r2SCAN predicts that Cr$_{3}$Ta/amorphous HfO$_{2}$ (remark: a learned potential made the glass; this method failed a lab check: effective work function on HfO₂) has an EWF of 3.867 eV.
r2SCAN gives BaPt on amorphous SiO2 (remark: a learned potential made the glass) an EWF of 2.856 eV and a vacuum work function of the separated metal slab of 2.245 eV.
r2SCAN gives crystalline Ti$_{3}$WC$_{4}$/amorphous Al$_{2}$O$_{3}$, interfacial oxygen 4.5 nm⁻² (remark: a learned potential made the glass; this method failed its lab check) an EWF of 3.878 eV.
r2SCAN gives crystalline W$_{3}$TaN$_{4}$/amorphous HfO$_{2}$, interfacial oxygen 4.5 nm⁻² (remark: a learned potential made the glass; this method failed its lab check) an EWF of 4.742 eV.